Computed values

Formula, Space group, System, Theory, Surface formation energy [J/m^2]
Tl4In2Se5, P31m, (21-30) surface, r²SCAN+rVV10, 0.4